amorphous InGaZnO4 quenched at 3 K/ps, 96 O atoms, defect-free, quenched sample 4; r2SCAN (remark: not checked against measurements; a learned potential made the glass); mean initial-state O 1s binding-energy shift (of the 10 bonded to 2 Ga and 1 Zn, relative to the mean of all): -0.04 eV; mean initial-state O 1s binding-energy shift (of the 6 bonded to 1 Ga and 2 Zn, relative to the mean of all): -0.17 eV; mean initial-state O 1s binding-energy shift (of the 3 bonded to 1 Ga and 3 Zn, relative to the mean of all): 0.24 eV; mean initial-state O 1s binding-energy shift (of the 8 bonded to 2 In and 1 Ga, relative to the mean of all): -0.17 eV; mean initial-state O 1s binding-energy shift (of the 4 bonded to 2 In and 2 Ga, relative to the mean of all): 0.21 eV; mean initial-state O 1s binding-energy shift (of the 14 bonded to 2 In, 1 Ga and 1 Zn, relative to the mean of all): 0.09 eV
a-In–Ga–Zn–O with cation ratio In:Ga:Zn = 2:1:1, 13 non-hydroxyl O atoms (those within 4 Å of the defect) at interstitial H (charge +1; as a hydroxyl; nearest metals Zn at 2.2 Å, Ga at 2.4 Å, Zn at 2.4 Å, In at 2.6 Å and In at 2.8 Å); r2SCAN (remark: not checked against measurements; a learned potential made the glass; without the cell's charged background, about 0.2 eV higher per unit of positive charge); mean initial-state O 1s binding-energy shift (relative to the same atoms without the defect): 0.14 eV
In2O3 in the amorphous phase, 12 non-hydroxyl O atoms (those within 4 Å of the defect) at interstitial H (charge +1; as a hydroxyl; nearest metals In at 2.7 Å, In at 2.7 Å, In at 2.8 Å, In at 3.1 Å and In at 3.3 Å); r2SCAN (remark: not checked against measurements; a learned potential made the glass; includes a lasting rearrangement of the glass; without the cell's charged background, about 0.2 eV higher per unit of positive charge); mean initial-state O 1s binding-energy shift (relative to the same atoms without the defect): -0.07 eV
a-In–Ga–Zn–O with cation ratio In:Ga:Zn = 3:1:2, 13 O atoms (those within 4 Å of the defect) at an O vacancy holding one H (charge +1; as H on metal; the missing O was bonded to 2 In and 2 Zn; nearest metals Zn at 1.9 Å, In at 2.1 Å, In at 2.9 Å, Zn at 3.1 Å and Ga at 3.1 Å); r2SCAN (remark: not checked against measurements; a learned potential made the glass; without the cell's charged background, about 0.2 eV higher per unit of positive charge); mean initial-state O 1s binding-energy shift (relative to the same atoms without the defect): -0.04 eV
a-In–Ga–Zn–O with cation ratio In:Ga:Zn = 2:1:2, 12 O atoms (those within 4 Å of the defect) at interstitial H (charge -1; as H on metal; nearest metals Zn at 1.6 Å, Ga at 1.8 Å, In at 3.0 Å, Zn at 3.5 Å and In at 3.5 Å); r2SCAN (remark: not checked against measurements; a learned potential made the glass; usually not the lowest form at this charge; includes a lasting rearrangement of the glass; without the cell's charged background, about 0.2 eV higher per unit of positive charge); mean initial-state O 1s binding-energy shift (relative to the same atoms without the defect): 0.06 eV
a-In–Ga–Zn–O with cation ratio In:Ga:Zn = 1:2:1, 14 O atoms (those within 4 Å of the defect) at an O vacancy (charge 0; the missing O was bonded to 1 In and 2 Ga; nearest metals In at 1.6 Å, Ga at 1.7 Å, Ga at 2.1 Å, Ga at 3.5 Å and Ga at 3.7 Å); r2SCAN (remark: not checked against measurements; a learned potential made the glass); mean initial-state O 1s binding-energy shift (relative to the same atoms without the defect): -0.17 eV
Ga2O3 in the amorphous phase, 15 non-hydroxyl O atoms (those within 4 Å of the defect) at interstitial H (charge +1; as a hydroxyl; nearest metals Ga at 2.4 Å, Ga at 2.5 Å, Ga at 2.7 Å, Ga at 3.1 Å and Ga at 3.3 Å); r2SCAN (remark: not checked against measurements; a learned potential made the glass; includes a lasting rearrangement of the glass; without the cell's charged background, about 0.2 eV higher per unit of positive charge); mean initial-state O 1s binding-energy shift (relative to the same atoms without the defect): -0.04 eV
(010)-oriented monoclinic HfO2 between (110)-oriented tungsten electrodes with an additional 5.6 oxygen atoms per square nanometre, model's 48 O atoms bonded to four Hf in the monoclinic HfO2(010) in a stack; PBEsol on r2SCAN geometries (remark: atoms' shifts narrowly missed their lab check; one small model of the interface; the shift's zero is unsure by a few tenths of an eV); mean initial-state O 1s binding-energy shift (relative to the mean line 3 to 5.5 Å from the metal in the monoclinic HfO2(010)): 0.25 eV; lowest initial-state O 1s binding-energy shift (relative to the mean line 3 to 5.5 Å from the metal in the monoclinic HfO2(010)): -0.02 eV; highest initial-state O 1s binding-energy shift (relative to the mean line 3 to 5.5 Å from the metal in the monoclinic HfO2(010)): 0.59 eV